Crystal & Method & Remark & Through-sheet diffusion barrier from where the atom lands [eV] \\
\hline
one In atom on free-standing pristine monolayer 1H-WSe2, at 6% biaxial tension & r2SCAN+rVV10 & not checked against measurements & 2.80 \\